orthorhombic cesium lead bromide, uniaxial ε_[100] = +2%, ε⊥ = 0 by MACE-MPA-0+D3(BJ) (machine-learned potential) → elastic strain energy 0.857 meV atom⁻¹, tension-positive uniaxial stress 0.348 GPa
wurtzite gallium antimonide, uniaxially strained by -1.5% along [0001] by DFT (PBE) → elastic strain energy 2.048 meV atom⁻¹, tension-positive uniaxial stress -1.367 GPa
Ti2CaSrO6 [Cmcm, #63], +1% biaxial strain parallel to (001) by rigid-ion Morse (force field) → elastic strain energy 1.893 meV atom⁻¹, half-trace of the in-plane stress tensor (compression negative) 2.575 GPa
β-tridymite SiO2 [P63/mmc], -1.2% uniaxial strain along [11-20] by DFT (PBEsol) → elastic strain energy 1.183 meV atom⁻¹, tension-positive uniaxial stress -1.734 GPa
AlPd4RuI2, isolated sheet, isotropic in-plane strain of +2% by CHGNet 0.3.0 (machine-learned potential) → elastic strain energy 4.055 meV atom⁻¹, avg. in-plane σ2D (tension > 0) 1.492 N/m
ordered TiSi0.75Ge0.25 [P2/m, #10], uniaxially strained by -0.8% along [001] by SevenNet-l3i5 (machine-learned potential) (remark: doubtful) → elastic strain energy 0.226 meV atom⁻¹, tension-positive uniaxial stress -0.594 GPa
Ti2ZrHf2N5 [R3m, #160], +1.5% (0001) biaxial strain, out-of-plane dimension fixed by PET-OMat-S (machine-learned potential) → elastic strain energy 8.533 meV atom⁻¹, half-trace of the in-plane stress tensor (compression negative) 8.042 GPa
ordered Sn0.125Si0.875 [P-43m, #215], +0.5% biaxial strain parallel to (001) by GFN1-xTB (tight binding) → elastic strain energy 0.425 meV atom⁻¹, half-trace of the in-plane stress tensor (compression negative) 0.587 GPa
BaPbZr2O6 [Pmm2], +3% biaxial strain in the (001) plane, other dimensions held by PET-MAD-S 1.6 (machine-learned potential) → elastic strain energy 26.25 meV atom⁻¹, half-trace of the in-plane stress tensor (compression negative) 8.822 GPa
columbite titanium dioxide, uniaxially strained by -1% along [010] by SevenNet-0 (machine-learned potential) → elastic strain energy 0.539 meV atom⁻¹, tension-positive uniaxial stress -1.652 GPa
antiperovskite SnSr3O, uniaxially strained by -2% along [110] by PBE+D3(BJ) → elastic strain energy 3.231 meV atom⁻¹, tension-positive uniaxial stress -1.967 GPa
ordered In0.5Ga0.5Te [I222, #23], +1.6% (001) biaxial strain, out-of-plane dimension fixed by MACE-MPA-0 (machine-learned potential) → elastic strain energy 3.143 meV atom⁻¹, half-trace of the in-plane stress tensor (compression negative) 0.975 GPa
ordered Si0.5Ge0.5C [P-6m2, #187], -2.25% biaxial strain parallel to (10-10) by vdW-DF-C09 → elastic strain energy 11.00 meV atom⁻¹, half-trace of the in-plane stress tensor (compression negative) -5.521 GPa
Sn3MgO4, sheet, +0.75% biaxial strain in its plane by PBE+D3(BJ) → elastic strain energy 0.861 meV atom⁻¹, avg. in-plane σ2D (tension > 0) 0.597 N/m
LuTaO4 (lutetium tantalate) [P2/c, #13], uniaxially strained by +0.75% along [100] by DFT (PBE) → elastic strain energy 0.353 meV atom⁻¹, tension-positive uniaxial stress 1.211 GPa
moissanite-6H (silicon carbide), uniaxially strained by +3% along [0001] by Tersoff (force field) → elastic strain energy 14.87 meV atom⁻¹, tension-positive uniaxial stress 15.12 GPa
Al6N3PAs2 [Cm, #8], uniaxially strained by -1.5% along [001] by revPBE+D3(BJ) → elastic strain energy 1.108 meV atom⁻¹, tension-positive uniaxial stress -1.604 GPa
WO3 [Pm-3m], -1.2% uniaxial strain along [111] by DFT (PBE) → elastic strain energy 1.230 meV atom⁻¹, tension-positive uniaxial stress -2.236 GPa
VTa3O10 [Pm, #6], -1% biaxial strain parallel to (001) by SevenNet-0 (machine-learned potential) → elastic strain energy 2.478 meV atom⁻¹, half-trace of the in-plane stress tensor (compression negative) -3.153 GPa
CdTe (cadmium telluride), +1% biaxial strain parallel to (111) by bond-order (force field) → elastic strain energy 1.459 meV atom⁻¹, half-trace of the in-plane stress tensor (compression negative) 0.681 GPa
α-ferric oxide [R-3c, #167], +1.5% biaxial strain parallel to (0001) by MACE-MPA-0 (machine-learned potential) → elastic strain energy 4.710 meV atom⁻¹, half-trace of the in-plane stress tensor (compression negative) 4.657 GPa
Ag2CO3 (silver carbonate) [P21/m, #11], +1.5% biaxial strain parallel to (100) by PET-OMAD-S+D3(BJ) (machine-learned potential) → elastic strain energy 2.441 meV atom⁻¹, half-trace of the in-plane stress tensor (compression negative) 2.254 GPa
WGeSi [I4mm, #107], +2.25% shear, axes [100] and [001] by CHGNet 0.3.0 (machine-learned potential) → elastic strain energy 0.734 meV atom⁻¹, shear stress τ 0.782 GPa
LaNdH6 [R-3m], -1% uniaxial strain along [11-20] by PET-OMat-S (machine-learned potential) → elastic strain energy 0.115 meV atom⁻¹, tension-positive uniaxial stress -0.367 GPa